{"formula": "BeMn₃O₆", "sg": "R3", "xc": "TPSS", "remark": "doubtful: it includes the strain energy of another functional's geometry", "formation energy per atom [eV per atom]": -1.87}
{"formula": "InGaAlN3", "sg": "Cmc21", "xc": "LDA", "formation energy per atom [eV per atom]": -0.89}
{"formula": "LaCoAs", "sg": "I4₁md", "xc": "SCAN+rVV10", "formation energy per atom [eV per atom]": -0.99}
{"formula": "ordered In₂P₀.₅Sb₀.₅Bi", "sg": "P-4m2", "xc": "PET-OMAD-S (machine-learned potential)", "formation energy per atom [eV per atom]": 0.00}
{"formula": "AlIn₃Ga₂As₂P₄", "sg": "C2", "xc": "PET-OMAD-S (machine-learned potential)", "formation energy per atom [eV per atom]": -0.29}
{"formula": "WGeSi", "sg": "P4/mmm", "xc": "RPA@r2SCAN", "formation energy per atom [eV per atom]": -0.09}
{"formula": "ordered Cd₀.₆Hg₀.₄Te", "sg": "R3m", "xc": "LDA", "remark": "doubtful: it includes the strain energy of another functional's geometry", "formation energy per atom [eV per atom]": -0.25}
{"formula": "Ni₄MgIn₅Sn₂", "sg": "P-42m", "xc": "SOGGA", "formation energy per atom [eV per atom]": -0.19}
{"formula": "BaAgSn", "sg": "P4/nmm", "xc": "r2SCAN+SOC", "formation energy per atom [eV per atom]": -0.51}
{"formula": "CsAg₂Cl₃", "sg": "Immm", "xc": "HSE06", "formation energy per atom [eV per atom]": -1.13}
{"formula": "Zr₃MoIr₂", "sg": "Cmmm", "xc": "PET-MAD-S 1.6 (machine-learned potential)", "formation energy per atom [eV per atom]": -0.68}
{"formula": "MgZr₄Ag", "sg": "P4/mmm", "xc": "PBEsol", "formation energy per atom [eV per atom]": -0.06}
{"formula": "Zr₄CuPdAs₆", "sg": "I-42m", "xc": "BEEF-vdW", "formation energy per atom [eV per atom]": -0.73}
{"formula": "YPd₂Al", "sg": "P6₃/mmc", "xc": "r2SCAN", "formation energy per atom [eV per atom]": -0.98}
{"formula": "ordered Zr₀.₅Ti₀.₅SeTe", "sg": "P2/m", "xc": "vdW-DF3-opt2", "formation energy per atom [eV per atom]": -1.02}
{"formula": "Na₂InPS₄", "sg": "I-42m", "xc": "LDA", "remark": "doubtful: it includes the strain energy of another functional's geometry", "formation energy per atom [eV per atom]": -0.72}
{"formula": "SrLa₂F₈", "sg": "C2/m", "xc": "r2SCAN", "formation energy per atom [eV per atom]": -4.36}
{"formula": "ZnLi₃", "sg": "Pm-3m", "xc": "MS2", "formation energy per atom [eV per atom]": -0.04}
{"formula": "BaAgCl₆", "sg": "R-3m", "xc": "r2SCAN", "formation energy per atom [eV per atom]": -1.21}
{"formula": "V₄AgAlC₂", "sg": "P-6m2", "xc": "r2SCAN", "formation energy per atom [eV per atom]": -0.46}
{"formula": "AgNa2LaI6", "sg": "R3", "xc": "SevenNet-l3i5+D3(BJ) (machine-learned potential)", "formation energy per atom [eV per atom]": -1.39}
{"formula": "Mg2LaInSi", "sg": "I4mm", "xc": "PET-OMat-S (machine-learned potential)", "formation energy per atom [eV per atom]": -0.39}
{"formula": "HfZr₂GeO₈", "sg": "P2/m", "xc": "r2SCAN", "formation energy per atom [eV per atom]": -3.25}
{"formula": "Na₂LaBiSe₂S₂", "sg": "P2/m", "xc": "optB88-vdW", "formation energy per atom [eV per atom]": -1.44}
{"formula": "ordered Hf₀.₅ZrTi₀.₅N", "sg": "Amm2", "xc": "HSE06", "remark": "doubtful: it includes the strain energy of another functional's geometry", "formation energy per atom [eV per atom]": -1.31}
{"formula": "AuPd₂In", "sg": "P4/mmm", "xc": "OFR2", "formation energy per atom [eV per atom]": -0.45}
{"formula": "MgLu₃O", "sg": "Pm-3m", "xc": "SCAN+rVV10", "formation energy per atom [eV per atom]": -1.26}
{"formula": "ordered NbS₁.₅Se₀.₅", "sg": "Pm", "xc": "HSE06+D3(BJ)", "formation energy per atom [eV per atom]": -1.20}
{"formula": "BaSr5O2S4", "sg": "Cm", "xc": "LDA", "remark": "doubtful: it includes the strain energy of another functional's geometry", "formation energy per atom [eV per atom]": -2.46}
{"formula": "MgBeSi₂P₄", "sg": "I-4", "xc": "PBEsol", "formation energy per atom [eV per atom]": -0.35}
{"formula": "ReSSe", "sg": "P3m1", "xc": "r2SCAN+D3(BJ)", "formation energy per atom [eV per atom]": -0.28}
{"formula": "MoPd₃", "sg": "Pmmn", "xc": "r2SCAN", "formation energy per atom [eV per atom]": -0.05}